Calculations on near-interface oxygen vacancy in a-HfO₂/a-InGaZn₄O₇ (site in the amorphous HfO₂ film, 5.4 Å off interface 1, CN = 3 (Hf)) with TASK (remark: one site in one model; one charge is only metastable; the glass itself may hold the carrier; the same calculation in HSE06 missed its lab check) yield a thermodynamic transition level ε(+1/0) relative to the valence band maximum of amorphous InGaZn₄O₇ of 3.04 eV.
Calculations on O vacancy with added N near the amorphous Al₂O₃/amorphous InGaZn₄O₇ interface (0.2 Å into the a-Al₂O₃ from interface 1) with HSE06 (remark: one site in one model; the glass itself may hold the carrier; includes a wider rearrangement of the stack; this method missed its lab check) yield a thermodynamic transition level ε(+3/+2) relative to the valence band maximum of amorphous InGaZn₄O₇ of 0.67 eV.